Simulation summary

| formula | system | functional | remark | short lattice constant of the pseudocubic cell [Å] | intermediate-length cell edge in the pseudocubic setting [Å] | long-axis lattice parameter of the pseudocubic cell [Å] |
|---|---|---|---|---|---|---|
| tetragonal (P42/nmc) HfO2 with Ca on 3.12% of the cation sites and compensating vacancies on 1.56% of the O sites | clamped to the polar phase's (111) plane at +2% biaxial strain, in its own lowest orientation, one quasi-random Hf31CaO63 cell | DFT (LDA) | not checked against measurements; the tetragonal cell is distorted, and is tetragonal only on average | 5.040 | 5.059 | 5.140 |
| In-Ta co-doped Pbcn HfO$_2$ (6.25 cat.% In, 6.25 cat.% Ta) | zero stress, one Hf$_{28}$In$_2$Ta$_2$O$_{64}$ special quasirandom structure (SQS) | r2SCAN+rVV10 | not checked against measurements | 4.891 | 5.203 | 5.720 |
| ZrO$_2$:Sr,Ta (3.12 and 6.25 cat%, respectively) in the monoclinic P21/c phase | zero stress, one Zr$_{29}$Ta$_2$SrO$_{64}$ special quasirandom structure (SQS) | r2SCAN+rVV10 | not checked against measurements | 5.131 | 5.238 | 5.284 |
| monoclinic P21/c ZrO$_2$ with 18.8% cation-site Yb doping and 4.69% of O sites vacant for charge compensation | zero stress, one Zr$_{26}$Yb$_6$O$_{61}$ special quasirandom structure (SQS) | r2SCAN+rVV10 | not checked against measurements; the monoclinic phase is strongly distorted | 5.189 | 5.191 | 5.325 |
| tetragonal (P42/nmc) Hf$_{0.5}$Zr$_{0.5}$O$_2$ doped with 6.25 at.% Ge (cation basis) | polar-phase (111) in-plane lattice, ε$_∥$ = +3%, this phase in its lowest-energy epitaxial orientation, single quasirandom Hf$_{15}$Zr$_{15}$Ge$_2$O$_{64}$ supercell | r2SCAN+rVV10 | not checked against measurements; the tetragonal cell is distorted, and is tetragonal only on average | 5.077 | 5.138 | 5.254 |
| tetragonal (P42/nmc) HfO2 with Y on 12.5% of the cation sites and compensating vacancies on 3.12% of the O sites, with the dopants clustered on neighbouring sites | fully relaxed Hf$_{28}$Y$_4$O$_{62}$ supercell | DFT-HSE06 | not checked against measurements; the tetragonal cell is distorted, and is tetragonal only on average | 5.093 | 5.116 | 5.186 |
| t-phase Hf$_{0.5}$Zr$_{0.5}$O$_2$ (P42/nmc) with 6.25% Sc (cation-site basis) and 1.56% compensating O vacancies (O-site basis) | polar-phase (111) in-plane lattice, ε$_∥$ = +2%, this phase in its lowest-energy epitaxial orientation, single quasirandom Hf$_{15}$Zr$_{15}$Sc$_2$O$_{63}$ supercell | DFT-r2SCAN | not checked against measurements; the tetragonal cell is distorted, and is tetragonal only on average | 5.097 | 5.116 | 5.225 |
| t-phase ZrO$_2$ (P42/nmc) with 3.12% Mg (cation-site basis) and 1.56% compensating O vacancies (O-site basis) | polar-phase (111) in-plane lattice, ε$_∥$ = -2%, this phase in its lowest-energy epitaxial orientation, single quasirandom Zr$_{31}$MgO$_{63}$ supercell | DFT-PBEsol | not checked against measurements | 5.056 | 5.057 | 5.172 |
| antipolar o-Hf$_{0.5}$Zr$_{0.5}$O$_2$ (Pbca) with Ti substituted at 6.25% of the cation sites | polar-phase (111) in-plane lattice, ε$_∥$ = 0%, this phase in its lowest-energy epitaxial orientation, single quasirandom Hf$_{15}$Zr$_{15}$Ti$_2$O$_{64}$ supercell | r2SCAN+rVV10 | not checked against measurements | 5.001 | 5.053 | 5.231 |
| monoclinic P21/c Hf$_{0.5}$Zr$_{0.5}$O$_2$ with 12.5% cation-site Y doping and 3.12% of O sites vacant for charge compensation | polar-phase (111) in-plane lattice, ε$_∥$ = +2%, this phase in its lowest-energy epitaxial orientation, single quasirandom Hf$_{14}$Zr$_{14}$Y$_4$O$_{62}$ supercell | DFT-r2SCAN | not checked against measurements | 5.031 | 5.171 | 5.346 |
| t-phase HfO$_2$ (P42/nmc) with 3.12% Mg (cation-site basis) and 1.56% compensating O vacancies (O-site basis) | polar-phase (001) in-plane lattice, ε$_∥$ = -2%, this phase in its lowest-energy epitaxial orientation, single quasirandom Hf$_{31}$MgO$_{63}$ supercell | DFT (LDA) | not checked against measurements | 4.876 | 5.070 | 5.124 |
| monoclinic (P21/c) Hf0.25Zr0.75O2 with Ce on 6.25% of the cation sites | stress-free, one quasi-random Zr23Hf7Ce2O64 cell | r2SCAN+rVV10 | - | 5.147 | 5.243 | 5.305 |
| tetragonal (P42/nmc) ZrO2 with Sc on 6.25% of the cation sites and compensating vacancies on 1.56% of the O sites | clamped to the polar phase's (111) plane at -1% biaxial strain, in its own lowest orientation, one quasi-random Zr30Sc2O63 cell | r2SCAN+rVV10 | not checked against measurements | 5.069 | 5.073 | 5.179 |
| monoclinic (P21/c) ZrO2 with Si on 6.25% of the cation sites | stress-free, one quasi-random Zr30Si2O64 cell | DFT (LDA) | not checked against measurements | 5.107 | 5.118 | 5.298 |
| t-phase Hf$_{0.5}$Zr$_{0.5}$O$_2$ (P42/nmc) with 3.12% Ba (cation-site basis) and 1.56% compensating O vacancies (O-site basis) | polar-phase (001) in-plane lattice, ε$_∥$ = -1%, this phase in its lowest-energy epitaxial orientation, single quasirandom Zr$_{16}$Hf$_{15}$BaO$_{63}$ supercell | DFT-r2SCAN | not checked against measurements; the tetragonal cell is distorted, and is tetragonal only on average | 5.004 | 5.170 | 5.235 |
| tetragonal (P42/nmc) ZrO$_2$ doped with Mo on 12.5% of the cation sites and charge-compensating vacancies on 6.25% of the cation sites | zero stress, one Zr$_{26}$Mo$_4$O$_{64}$ special quasirandom structure (SQS) | DFT (LDA) | not checked against measurements; the tetragonal cell is distorted, and is tetragonal only on average | 5.045 | 5.052 | 5.120 |